Task: estimate the MACE-MPA-0+D3(BJ) (machine-learned potential) result for In$_4$Ga$_4$SSe$_7$ in P3m1, No. 156.
Answer: bulk modulus B 33 GPa

Task: estimate the DFT (PBE) result for cubic perovskite CsHgF$_3$.
Answer: bulk modulus B 49 GPa